DFT results

Formula	System	Functional	Remark	Result
amorphous oxide with a metal composition of In:Ga:Zn = 3:1:1	In atom (bonded to 5 O; 3.88 Å from the defect) at an O vacancy with one H 2.9 Å away (charge -1; as H on metal; the missing O was bonded to 2 In, 1 Ga and 1 Zn; the metals nearest to the vacant site are Ga at 1.4 Å, In at 2.0 Å, In at 2.2 Å, Zn at 2.4 Å and Ga at 3.2 Å)	DFT (r2SCAN)	not checked against measurements; a learned potential made the glass; the structure isn't a minimum in HSE06; it may ionize in a larger cell; metals trap two of the electrons, and in HSE06 such forms are almost never as stable as charge +1; without the cell's charged background, about 0.2 eV higher per unit of positive charge; with the core hole its sign may differ	initial-state In 1s core-level binding energy shift relative to the In average in the defect-free film 0.16 eV; In 1s binding energy shift in the initial-state approximation, relative to the same atom without the defect -0.16 eV
Pd at the Σ17 (530)[001] symmetric tilt grain boundary in bcc Mo	substituting for Mo 0.5 Å from the boundary plane, one solute atom per 0.87 nm²	DFT (r2SCAN)	this method missed its lab check	solute binding energy relative to a substitutional site in bulk Mo, negative if bound -1.24 eV
CuAu-I AlAs2Ga	niobium-on-aluminum substitution (NbAl), ordered alloy	hybrid DFT (HSE06)	a charge may not be stable	upper limit of the stable charge-state range 2 e
solid Co(C15H23Si2)(cod) (C15H23Si2 has SMILES C[Si](C)(C)c1cc([Si](C)(C)C)[c-]2ccccc12)	molecular crystal in the P21/c structure, primitive cell of 4 formula units	rev-vdW-DF2	-	⟨Co–C⟩ 2.069 Å; intermolecular d_min(H···H) 2.13 Å; minimum intermolecular C–H distance 2.71 Å; intermolecular d_min(C···C) 3.49 Å
amorphous indium zinc oxide with an atomic In:Zn ratio of 1:2	In atom (bonded to 4 O; 3.66 Å from the defect) at an O vacancy with one H 2.5 Å away (charge -1; as H on metal; the missing O was bonded to 1 In and 3 Zn; the metals nearest to the vacant site are In at 1.6 Å, Zn at 1.8 Å, Zn at 1.8 Å, Zn at 2.1 Å and In at 3.4 Å)	DFT (r2SCAN)	not checked against measurements; a learned potential made the glass; it may ionize in a larger cell; metals trap two of the electrons, and in HSE06 such forms are almost never as stable as charge +1; without the cell's charged background, about 0.2 eV higher per unit of positive charge; with the core hole its sign may differ	initial-state In 1s core-level binding energy shift relative to the In average in the defect-free film 0.32 eV; In 1s binding energy shift in the initial-state approximation, relative to the same atom without the defect 0.17 eV
SiHCl3 on Co/Si-terminated CoSi(100) with 3.4 preadsorbed CO per nm²	1.17 nm² of surface per periodic cell	rev-vdW-DF2	an adsorbed state may be short-lived	closest Si(ads)–Co(surf) contact 2.23 Å; closest H(ads)–Co(surf) contact 1.50 Å; longest Cl-Si bond length in the adsorbate 2.12 Å; d(Si–H) in the adsorbate 1.90 Å
dissociation of adsorbed SiH3SiH2SiH2 into adsorbed SiH2SiH2 and SiH3 on Ni/Si-terminated NiSi(010) (lattice parameters b < a < c)	-	r2SCAN+rVV10//rev-vdW-DF2	the same calculation in rev-vdW-DF2 missed its lab check; an adsorbate has partly split	forward barrier E_a,fwd, referenced to the adsorbed reactant 0.52 eV
CHCNH2* → CHCNH* + H*, Al/Cu-terminated θ-CuAl2(101)	-	rev-vdW-DF2	the surface itself rearranges	N–H distance in the transition state, breaking bond 1.56 Å; imaginary frequency of the transition state (magnitude, rigid slab) 1151 cm^-1; net adsorbate charge at the transition state from Bader analysis -1.96 e; zero-point energy correction to the forward activation energy -0.22 eV